Simulation summary

We ran DFT (LDA) on C11b MoGe2 (-0.8% strain applied along the [110] axis) and found that its density of states N(E) averaged over approximately EF ± 0.2 eV is 0.257 states/eV per atom and its Fermi velocity averaged over the Fermi surface is 3.893 10⁵ m/s.
We ran AM05 on Cu9InSn2 in P-6m2 and found that its mean atomic volume is 14.7 Å^3/atom.
We ran mBEEF on Cd7O3Te4 in R3m and found that its density of states N(E) averaged over approximately EF ± 0.4 eV is 0.134 states/eV per atom.
When SnSi2 in Pmna (+2% uniaxial strain along [010]) is calculated with GFN1-xTB (tight binding), the mean atomic volume is 25.0 Å^3/atom.
We ran DFT-PBEsol on ScAuTe2 in R-3m (remark: without LO-TO splitting) and found that its top zone-centre optical mode is 194 1/cm.
When ScMnFe2C in P4/mmm is calculated with DFT-PBEsol (remark: doubtful), the lowest optical-branch frequency at the BZ center (negative for an imaginary mode) is 149.1 1/cm.
When Fe5Ga in P4/mmm (same cell size and shape as Fe5Si) is calculated with PBEsol+DMFT, the long-time d-shell moment in the paramagnet (maximum over sites) is 2.003 Bohr magnetons and the highest instantaneous on-site magnetic moment of the d electrons is 2.448 Bohr magnetons.
Measurements on unstrained SnTe (Fm-3m) find a refractive index of 6.5. We ran M06-2X on rock-salt SnTe in Fm-3m (+1.5% uniaxial deformation along [111], cell otherwise fixed) and found that its strong-absorption onset (α = 10 μm⁻¹) is 2.490 eV, its power reflection coefficient at 589 nm is 47.87 %, its index of refraction n for 589 nm light is 5.491, its extinction coefficient at 589 nm is 0.000, its index of refraction n for 193 nm light is 0.568 and its extinction coefficient at 193 nm is 3.017.